Computed values

formula; symmetry; case; method; remark; result
Y5Au4Al; P4/mmm; (101) surface, 3.5 Å film; HSE06; -; computed band gap 0.00 eV
TaCoAl5; P4/mmm; Ir atom occupying a Co lattice site (Ir_Co), 1 in 4; r²SCAN; -; substitution energy -1.07 eV
Ti4VAl2C3; R3m; N atom occupying a C lattice site (N_C) (site 2 of 3), 1 in 12; r²SCAN; -; density of states within about 0.4 eV of the Fermi level 0.382 states/eV per atom
SrAgCu; P-6m2; (11-20) surface, 11.2 Å film; r²SCAN; -; work function 3.08 eV
Ru3Ni; P-6m2; (11-20) surface, 8.0 Å film; EV93; -; density of states within about 0.2 eV of the Fermi level 1.449 states/eV per atom
CaCo5Zn7; C2; -; LDA; -; "density of states within about 0.4 eV of the Fermi level 0.769 states/eV per atom; spin polarisation near the Fermi level -46.86 %; largest spin moment on one atom 1.457 μB"
Zr4NiP; P4/mcc; (101) surface, 4.1 Å film; PBEsol; -; computed band gap 0.00 eV
LaYBiTe; R3m; -; SCAN+rVV10; -; density of states within about 0.4 eV of the Fermi level 0.432 states/eV per atom
IrRh3; I4/mmm; (100) surface, 5.7 Å film; PBEsol; -; density of states within about 0.2 eV of the Fermi level 1.403 states/eV per atom
Rh12Ti3Al; Fmm2; -; PBEsol; -; volume 13.9 Å³ per atom
TiVCl6; C2/m; Co substituting for V, 1 in 4; rVV10; doubtful: the moment doesn't fit the electron count, so bands are partly filled on this k-mesh; "net spin moment of the cell 0.525 μB; largest spin moment on one atom 2.101 μB"
Hf3Pd2NiGaAl2; Amm2; (010) surface, 18.2 Å film; r²SCAN; -; work function 4.10 eV